- amorphous Ga-Zn oxide (Ga:Zn = 1:1), O atom (bonded to 3 Ga and 1 Zn; to 2 Ga and 1 Zn without the defect; 3.50 Å from the defect) at an O vacancy holding two H (charge 0; as two H on metals; the missing O was bonded to 2 Ga and 2 Zn; nearest metals Ga at 1.9 Å, Zn at 2.3 Å, Zn at 2.7 Å, Zn at 3.0 Å and Ga at 3.0 Å): HSE06 on r2SCAN geometries (remark: such values missed their lab check; a learned potential made the glass) ¹⁷O C_Q -4.33 MHz